Simulation summary

Task: estimate the optB88-vdW//rev-vdW-DF2 result for the reaction HCOOH* → CHOH* + O* on Ru(10-15) precovered with 0.6 p-cymene per nm² (1.69 nm² cell, cymene: p-cymene) (remark: the same calculation in rev-vdW-DF2 missed its lab check on clean surfaces' barriers; the barrier may be far too high, as the path may not begin at the reactant's lowest pose; the search may have missed a lower arrangement of the layer; any barrier to entering the layer is left out).
Answer: apparent activation energy relative to the gas-phase reactant -0.50 eV

Task: estimate the optB88-vdW//rev-vdW-DF2 result for the reaction IrCp(CO)2* → Ir(CO)2* + (Cp)* on Ir(100) (remark: the same calculation in rev-vdW-DF2 missed its lab check; it probably has a faster way to split).
Answer: apparent activation energy relative to the gas-phase reactant -3.88 eV

Q: What does r²SCAN+rVV10//rev-vdW-DF2 give for the reaction HCOOH* → HCOO* + H* on Rh(111) precovered with 1.3 acac per nm² (1.57 nm² cell, acac: acetylacetonate) (remark: the same calculation in rev-vdW-DF2 missed its lab check on clean surfaces' barriers; any barrier to entering the layer is left out; the slab's lower magnetic state isn't used)?
A: The apparent activation energy relative to the gas-phase reactant is -0.60 eV.

Task: estimate the optB88-vdW//rev-vdW-DF2 result for CH3CH2OH* → CH3CH2O* + H* on Mo(110) precovered with 1.7 C6H6/nm² (surface cell area 1.75 nm²) (remark: the same calculation in rev-vdW-DF2 missed its lab check on clean surfaces' barriers; any barrier to entering the layer is left out).
Answer: apparent activation energy relative to the gas-phase reactant -0.67 eV